Computed values

ScPtGa (Pnma)
functional: RPBE + Boltzmann transport
remark: the same calculation in r2SCAN missed its lab check
phonon-limited electrical resistivity along a at 295 K: 23.1 micro-ohm cm
phonon-limited electrical resistivity along b at 295 K: 29.7 micro-ohm cm
c-axis phonon-limited resistivity at 295 K: 45.9 micro-ohm cm
direction-averaged phonon-limited resistivity at 295 K: 30.4 micro-ohm cm